{"formula": "an O vacancy with added F near the interface of amorphous HfO2 on amorphous InGaZn4O7", "case": "1.0 Å into the amorphous HfO2 from interface 1", "xc": "r²SCAN", "remark": "one site in one model; the defect moves or rebonds away from this site; a lower structure may be missing; not checked against measurements", "binding energy versus interstitial F 4.1 Å into amorphous HfO2, positive if bound, p-type limit with E_F at the a-InGaZn4O7 VBM [eV]": 0.35}
{"formula": "gallium phosphide (GaP)", "case": "N_P–H_i center, charge 0, spin 1/2, about C3v symmetry, nucleus: P with 4 Ga at 2.35 to 2.36 Å, 5.81 Å from the atom with the most spin, mean of 3 alike", "xc": "HSE", "remark": "the isotropic part lacks core polarization", "³¹P Fermi contact hyperfine constant [MHz]": 55.8, "dipolar ³¹P hyperfine coupling T (A∥ = A_iso + 2T) [MHz]": 5.77}
{"formula": "InAl3P4", "sg": "P-43m", "case": "interstitial Mo, an ordered alloy", "xc": "DD-RSH-CAM", "remark": "a lower state may be missing; less sure for a partly filled d or f shell; this method missed its lab check", "(+2/+1) thermodynamic transition level above the valence band edge [eV]": 0.77, "(+2/+1) thermodynamic transition level below the conduction band edge [eV]": 1.78, "(+1/0) thermodynamic transition level above the valence band edge [eV]": 1.39, "donor ionization energy (+1/0) [eV]": 1.16}
{"formula": "bare Rh(111)", "case": "band of the Al-C stretch of CH3 bonded to Al (mixed with the rock of CH3 bonded to Al; one mode per cell) at the reacting site before the step Cl* + AlMe2* → AlMe2Cl (earlier: AlMe2Cl monomer dissociates at its bond to Cl), 1.0 nm² cell", "xc": "rev-vdW-DF2", "avg. bond length (stretching bonds) [Å]": 1.958}
{"formula": "amorphous HfO2 with 6.7 OH per nm²", "case": "band of the symmetric Hf-O stretch of OH bonded to two Hf (mixed with the Hf-O stretch of OH bonded to Hf; one mode per cell) at the reacting site before the step O-H* + MoO2Cl2 → O-MoO2Cl* + HCl, 1.2 nm² cell", "xc": "GGA-PBEsol", "remark": "one small patch, and a learned potential made the glass", "avg. bond length (stretching bonds) [Å]": 2.109}
{"formula": "initially bare Si0.5Ge0.5(100), with buckled dimers (p(2×2)), after adsorbing 8.2 H per nm²", "case": "1.23 nm² cell", "xc": "r2SCAN+rVV10", "remark": "a rebuilt layer, which a real surface needn't reach; one random arrangement of the alloy; this method missed its lab check on level shifts", "valence band maximum of the slab's upper half relative to vacuum [eV]": -5.07, "E_LUMO − E_vac for the upper half of the slab [eV]": -3.55}
{"formula": "amorphous In-Ga-Zn oxide (In:Ga:Zn = 1:3:2)", "case": "O atom (bonded to 2 In and 1 Ga; 2.67 Å from the defect) at an O vacancy (charge +2; the missing O was bonded to 2 In and 1 Ga; nearest metals In at 2.2 Å, Ga at 2.8 Å, In at 3.0 Å, Zn at 3.2 Å and Ga at 3.3 Å)", "xc": "r²SCAN", "remark": "not checked against measurements; a learned potential made the glass; without the cell's charged background, about 0.2 eV higher per unit of positive charge; with the core hole its sign may differ", "initial-state O 1s core-level binding energy shift relative to the O average in the defect-free film [eV]": -0.23, "O 1s binding energy shift without final-state effects, relative to the same atom in the absence of the defect [eV]": 0.35}
{"formula": "Al(EtCp)Cl2 adsorbed on Al-terminated Ni2Al3(10-11)", "xc": "optB88-vdW//rev-vdW-DF2", "remark": "the same calculation in rev-vdW-DF2 missed its lab check on binding energies", "harmonic Gibbs free energy of adsorption at 10 Pa and 200 °C [eV]": -1.38, "harmonic Gibbs free energy of adsorption at 10 Pa and 300 °C [eV]": -1.11, "harmonic Gibbs free energy of adsorption at 10 Pa and 400 °C [eV]": -0.85}
{"formula": "Ga-for-W substitution in amorphous W39Si23N38", "case": "site-averaged", "xc": "RPBE on r2SCAN geometries", "remark": "not checked against measurements; a learned potential made the glass", "substitution energy with bulk Ga and bulk W as reference states [eV]": 0.41}
{"formula": "clean anatase TiO2(101) surface", "case": "surface O atom (bonded to 2 Ti, and to Mo of the adsorbate; 0.1 Å above the adsorbate-free surface's top heavy atom) beside intact adsorbed MoOCl4, surface coverage 0.86 nm⁻²", "xc": "r2SCAN on r2SCAN+rVV10 geometries", "remark": "partly dissociated, with a bond stretched by over 18%; at best metastable, as a reacted form is lower", "Bader effective charge of oxygen in the ground state [e]": -1.13, "O Bader charge (core-hole state, incl. hole charge) [e]": -0.76}
{"formula": "non-crystalline In-Ga oxide of metal composition In:Ga = 3:1", "case": "metal atom (of those within 4 Å) whose 1s level changes most at interstitial H (charge +1)", "xc": "LAK on r2SCAN geometries", "remark": "such values missed their lab check, which had only other elements; a learned potential made the glass; some sites include a lasting rearrangement of the glass", "unsigned ¹¹⁵In QCC (C_Q), avg. of 25 In sites [MHz]": 179, "min. absolute ¹¹⁵In QCC (C_Q, 25 In sites) [MHz]": 54, "magnitude of the ¹¹⁵In NQCC C_Q, highest of 25 In-occupied sites [MHz]": 326, "SD (1σ) of abs(C_Q) for ¹¹⁵In over 25 In sites [MHz]": 63, "absolute value of C_Q(¹¹⁵In), averaged over the 8 sites with 5-fold oxygen coordination [MHz]": 170, "absolute value of C_Q(¹¹⁵In), averaged over the 15 sites with 6-fold oxygen coordination [MHz]": 184}
{"formula": "SiO2(101) (α-cristobalite, OSiMe3: 2.4 nm⁻², OH: 2.4 nm⁻²)", "case": "S atom (bonded to O of the surface; accepting 2 H bonds from O) of adsorbed atomic S, surface coverage 0.61 nm⁻²", "xc": "HSE06 ΔSCF on r2SCAN+rVV10 geometries", "remark": "not checked against measurements; one of several forms of this termination; at best metastable, as a reacted form is lower; less sure, as electrons probably drifted into a level that the hole pulls down", "S 2p3/2 chemical shift referenced to the sulfur atom bonded to 2 H in the free H2S molecule [eV]": -2.39}